Q: What does hybrid DFT (HSE06) give for a Hf–Na defect pair (Hf_{Si}–Na_{i}) in α-quartz silicon(IV) oxide in P3221, No. 154 (charge 0, spin 1/2, about C1 symmetry, nucleus: O with 1 Si at 1.58 Å, 1 Hf at 2.01 Å and 1 Na at 2.12 Å, 2.01 Å from the atom with the most spin) (remark: this charge is never the stable one)?
A: The net p spin on the atom (in its PAW sphere) is 0.008 electrons.

Q: What does hybrid DFT (HSE06) give for a N–Y defect pair (N_{O}–Y_{Ge}) in quartz-type germanium(IV) oxide (charge +1, spin 1/2, about C1 symmetry, nucleus: O with 1 N at 1.33 Å and 1 Ge at 1.84 Å, 1.33 Å from the atom with the most spin) (remark: a lower, rearranged state exists)?
A: The net p spin on the atom (in its PAW sphere) is 0.219 electrons.

Q: What does hybrid DFT (HSE06) give for a B–N defect pair (B_{N}–N_{B}) in hexagonal boron nitride (at the measured lattice, charge +1, spin 1/2, about Cs symmetry, nucleus: N with 3 B at 1.41 to 1.46 Å, 2.92 Å from the atom with the most spin)?
A: The net p spin on the atom (in its PAW sphere) is 0.043 electrons.

Task: estimate the hybrid DFT (HSE06) result for Y on Hf's site next to Zr on Hf's site in monoclinic HfO2 in P21/c (charge +1, spin 1, about C1 symmetry, nucleus: O with 3 Hf at 2.08 to 2.36 Å and 1 O at 2.27 Å, 2.67 Å from the atom with the most spin).
Answer: net p spin on the atom (in its PAW sphere) 0.437 electrons

Q: What does hybrid DFT (HSE06) give for Hf on Al's site next to Mg on Al's site in alpha-Al2O3 in R-3c (charge -1, spin 1/2, about C3 symmetry, nucleus: O with 4 Al at 1.86 to 1.98 Å, 3.37 Å from the atom with the most spin, mean of 3 alike)?
A: The net p spin on the atom (in its PAW sphere) is 0.005 electrons.

Q: What does hybrid DFT (HSE06) give for a vanadium-on-Zr substitution in baddeleyite (zirconium(IV) oxide) (charge +2, spin 1/2, about C1 symmetry, nucleus: O with 4 Zr at 2.15 to 2.30 Å, 2.54 Å from the atom with the most spin) (remark: a lower, rearranged state exists)?
A: The net p spin on the atom (in its PAW sphere) is 0.017 electrons.

Task: estimate the hybrid DFT (HSE06) result for Li on Mg's site next to a vacancy of O in MgO in Fm-3m (charge 0, spin 1/2, about C4v symmetry, nucleus: O with 5 Mg at 2.06 to 2.10 Å and 1 Li at 2.15 Å, 4.78 Å from the atom with the most spin, mean of 4 alike).
Answer: net p spin on the atom (in its PAW sphere) 0.009 electrons

Q: What does hybrid DFT (HSE06) give for Hg on Al's site in wurtzite AlN in P63mc (charge 0, spin 1/2, about C3v symmetry, nucleus: N with 3 Al at 1.89 Å and 1 Hg at 2.27 Å, with the most spin)?
A: The net p spin on the atom (in its PAW sphere) is 0.366 electrons.

Task: estimate the hybrid DFT (HSE06) result for Cd on Ga's site next to In on Ga's site in wurtzite GaN in P63mc (charge 0, spin 1/2, about Cs symmetry, nucleus: N with 3 Ga at 1.94 to 1.95 Å and 1 Cd at 2.25 Å, with the most spin).
Answer: net p spin on the atom (in its PAW sphere) 0.364 electrons

Q: What does hybrid DFT (HSE06) give for a Co-on-La substitution in hexagonal lanthanum sesquioxide (charge +2, spin 3, about Cs symmetry, nucleus: O with 5 La at 2.67 to 2.81 Å and 4 O at 2.96 to 2.98 Å, 3.35 Å from the atom with the most spin) (remark: a lower, rearranged state exists)?
A: The net p spin on the atom (in its PAW sphere) is 0.700 electrons.

Q: What does hybrid DFT (HSE06) give for a Be–Cl defect pair (Be_{Ga}–Cl_{O}) in beta-gallium sesquioxide in C2/m, No. 12 (charge +1, spin 1/2, on the Ga site with 4 O at a mean 1.84 Å and the O site with 3 Ga at a mean 1.91 Å, about C1 symmetry, nucleus: Be with 3 O at 1.57 to 1.68 Å and 1 Cl at 2.15 Å, part of the defect, 1.68 Å from the atom with the most spin)?
A: The net p spin on the atom (in its PAW sphere) is -0.006 electrons.

Task: estimate the hybrid DFT (HSE06) result for a Co-on-Ti substitution in rutile titanium(IV) oxide (charge +1, spin 1, about C1 symmetry, nucleus: O with 3 Ti at 1.94 to 1.98 Å, 2.83 Å from the atom with the most spin) (remark: this charge is never the stable one).
Answer: net p spin on the atom (in its PAW sphere) 0.014 electrons

Q: What does hybrid DFT (HSE06) give for a Ge–H defect pair (Ge_{Y}–H_{i}) in cubic yttrium sesquioxide (charge -1, spin 1/2, on the Y site with 6 O at a mean 2.28 Å, about C1 symmetry, nucleus: O with 3 Y at 2.17 to 2.24 Å, 3.18 Å from the atom with the most spin) (remark: this charge is never the stable one)?
A: The net p spin on the atom (in its PAW sphere) is 0.013 electrons.

Task: estimate the hybrid DFT (HSE06) result for a Ga–Mg defect pair (Ga_{In}–Mg_{In}) in c-diindium trioxide (charge 0, spin 1/2, on the In site with 6 O at a mean 2.18 Å and the In site with 6 O at a mean 2.19 Å, about C1 symmetry, nucleus: O with 1 Ga at 2.15 Å, 1 Mg at 2.15 Å and 1 In at 2.33 Å, with the most spin) (remark: a lower, rearranged state exists).
Answer: net p spin on the atom (in its PAW sphere) 0.629 electrons

Q: What does hybrid DFT (HSE06) give for an Ag–In defect pair (Ag_{Zn}–In_{Zn}) in wurtzite zinc monoxide in P63mc, No. 186 (charge +1, spin 1/2, about C1 symmetry, nucleus: O with 3 Zn at 1.94 to 1.99 Å and 1 Ag at 2.06 Å, 2.06 Å from the atom with the most spin)?
A: The net p spin on the atom (in its PAW sphere) is 0.131 electrons.

Q: What does hybrid DFT (HSE06) give for La on Hf's site next to a vacancy of O in HfSiO4 in I41/amd (charge +2, spin 1/2, about C1 symmetry, nucleus: O with 1 Si at 1.65 Å and 2 Hf at 2.10 to 2.88 Å, with the most spin) (remark: the defect's images may have set the spin's place)?
A: The net p spin on the atom (in its PAW sphere) is 0.496 electrons.

Task: estimate the hybrid DFT (HSE06) result for a La–La defect pair (La_{Zr}–La_{Zr}) in zircon-type ZrSiO4 (charge -1, spin 1/2, about Cs symmetry, nucleus: O with 1 Si at 1.60 Å and 2 La at 2.32 to 2.38 Å, 2.9 Å from the atom with the most spin).
Answer: net p spin on the atom (in its PAW sphere) 0.104 electrons

Task: estimate the hybrid DFT (HSE06) result for a La–Y defect pair (La_{Zr}–Y_{Hf}) in hafnium zirconate in Pc, No. 7 (polar orthorhombic phase, Hf and Zr in alternate (001) planes, charge -1, spin 1/2, about C1 symmetry, nucleus: O with 1 O at 2.08 Å, 2 Hf at 2.19 to 2.34 Å and 2 Zr at 2.21 to 2.27 Å, 2.08 Å from the atom with the most spin) (remark: this charge is never the stable one).
Answer: net p spin on the atom (in its PAW sphere) 0.340 electrons

Q: What does hybrid DFT (HSE06) give for a Hg-on-Sn substitution in rutile tin(IV) oxide (charge -1, spin 1/2, about C2h symmetry, nucleus: O with 3 Sn at 2.05 to 2.08 Å, 4.69 Å from the atom with the most spin, mean of 2 alike)?
A: The net p spin on the atom (in its PAW sphere) is 0.015 electrons.

Q: What does hybrid DFT (HSE06) give for an Al–F defect pair (Al_{Ti}–F_{O}) in tetragonal strontium titanium trioxide (charge +1, spin 1/2, on the O site with 4 Sr and 2 Ti at a mean 2.49 Å, about C1 symmetry, nucleus: O with 2 Ti at 1.94 to 1.99 Å and 3 Sr at 2.62 to 2.83 Å, 2.83 Å from the atom with the most spin) (remark: some of the distortion may be the host's own)?
A: The net p spin on the atom (in its PAW sphere) is 0.029 electrons.

Q: What does hybrid DFT (HSE06) give for a N–N defect pair (N_{O}–N_{O}) in orthorhombic disilicon dinitride oxide in Cmc21, No. 36 (charge -1, spin 1/2, about Cs symmetry, nucleus: N with 3 Si at 1.72 to 1.73 Å, 2.76 Å from the atom with the most spin, mean of 2 alike) (remark: this charge is never the stable one)?
A: The net p spin on the atom (in its PAW sphere) is 0.020 electrons.